Mg2Zn2SiGeO8 (space group Cm) by PBEsol -> energy of mixing ΔE_mix (reference states: MgZnSiO4 and MgZnGeO4, both in space group Cm) -0.081 meV atom⁻¹